Calculated properties

IMg8MoSb15Sn7 (P1), element: Sn
functional: r2SCAN+rVV10, calibrated
isomer shift of ¹¹⁹Sn: 2.02 mm/s